Calculated properties

| Crystal | Symmetry | System | Method | Result | expt. |
|---|---|---|---|---|---|
| monoclinic Gd(C$_2$H$_3$O$_2$)$_2$(HCO$_2$)·2H$_2$O | No. 11 | - | r2SCAN+rVV10 | density 2.53 g/cm³; energy above competing phases 74 meV/atom; cohesive energy 4.78 eV/atom | - |
| MoB2O6 | Pmn21 | - | r2SCAN meta-GGA | density 3.21 g/cm³; energy above competing phases 42 meV/atom; cohesive energy 6.19 eV/atom | - |
| La4CdGa3 | Cm | - | r2SCAN meta-GGA | density 6.26 g/cm³; energy above competing phases 49 meV/atom; cohesive energy 3.73 eV/atom; states at Fermi level 0.67 per eV per atom | - |
| cubic Zn$_3$Pt$_{12}$Ca | No. 229 | - | r2SCAN meta-GGA | density 17.51 g/cm³; energy above competing phases 54 meV/atom; cohesive energy 5.09 eV/atom; states at Fermi level 0.72 per eV per atom | - |
| monoclinic ReCuAgCl$_6$ | No. 4 | - | r2SCAN+rVV10 | density 4.67 g/cm³; energy above competing phases 33 meV/atom; cohesive energy 3.37 eV/atom | - |
| orthorhombic Ti$_2$ZrSc$_2$N$_5$ | No. 71 | spin-unpolarized | r2SCAN meta-GGA | density 5.38 g/cm³; cohesive energy 6.73 eV/atom; states at Fermi level 0.299 per eV per atom | - |
| bixbyite-type praseodymium sesquioxide | - | - | r2SCAN meta-GGA | density 6.13 g/cm³; energy above competing phases -440 meV/atom | density = 6.34 g/cm³ (bixbyite) |
| monoclinic SrSi$_8$As$_3$ | No. 12 | - | r2SCAN meta-GGA | density 3.26 g/cm³; energy above competing phases 109 meV/atom; cohesive energy 4.16 eV/atom; states at Fermi level 0.27 per eV per atom | - |